PBEsol predicts that GaAlO3 in R3c, No. 161 has a frequency of the highest optical mode at Γ in the computed cell of 702.4 1/cm. GFN1-xTB (tight binding) gives a 2D form of W3SeS5 a frequency of the highest optical mode at Γ in the computed cell of 440.0 1/cm. PBE gives Pb2Sn2SeS3 in P4/mmm, No. 123 a frequency of the highest optical mode at Γ in the computed cell of 122.3 1/cm. PBEsol+D3(BJ) gives CuAu-ordered GaAlAs2 in P-4m2, No. 115 a frequency of the highest optical mode at Γ in the computed cell of 382.1 1/cm and an enthalpy of mixing ΔH_mix from the F-43m end members GaAs and AlAs of 3.761 meV per atom. MACE-MPA-0 (machine-learned potential) gives a 2D form of PtHf4S8TeSe a frequency of the highest optical mode at Γ in the computed cell of 323.3 1/cm. PET-OMAD-S+D3(BJ) (machine-learned potential) predicts that Te5Se in C2, No. 5 has a frequency of the highest optical mode at Γ in the computed cell of 130.4 1/cm. PET-OMat-S (machine-learned potential) gives Si (silicon) a frequency of the highest optical mode at Γ in the computed cell of 506.4 1/cm. PET-MAD-S 1.6 (machine-learned potential) predicts that InAs (indium arsenide) has a frequency of the highest optical mode at Γ in the computed cell of 207.3 1/cm. PBEsol gives SnPbTe2 in P4/mmm a frequency of the highest optical mode at Γ in the computed cell of 94.29 1/cm. PET-OMAD-S (machine-learned potential) gives Hf4CN3 in Pm-3m, No. 221 a frequency of the highest optical mode at Γ in the computed cell of 586.8 1/cm and an enthalpy of mixing ΔH_mix from the Fm-3m end members HfC and HfN of -51.66 meV per atom. GFN1-xTB (tight binding) predicts that AlGa2InP4 in Pm, No. 6 has a frequency of the highest optical mode at Γ in the computed cell of 375.9 1/cm. PBEsol gives GaAl3O6 in Cm, No. 8 a frequency of the highest optical mode at Γ in the computed cell of 796.5 1/cm and an enthalpy of mixing ΔH_mix from the C2/m end members Ga2O3 and Al2O3 of 15.28 meV per atom. PBE gives Zn4TeS3 in P-43m, No. 215 a frequency of the highest optical mode at Γ in the computed cell of 275.4 1/cm and an enthalpy of mixing ΔH_mix from the F-43m end members ZnTe and ZnS of 51.22 meV per atom. SevenNet-0 (machine-learned potential) predicts that TaGaCa2O6 in I4/m, No. 87 has a frequency of the highest optical mode at Γ in the computed cell of 816.0 1/cm. MACE-MPA-0 (machine-learned potential) predicts that AlGa3P4 in P-43m has a frequency of the highest optical mode at Γ in the computed cell of 408.3 1/cm and an enthalpy of mixing ΔH_mix from the F-43m end members GaP and AlP of 2.757 meV per atom. PBE predicts that a sheet of Mg2Sb2Se3S3 has a frequency of the highest optical mode at Γ in the computed cell of 349.0 1/cm.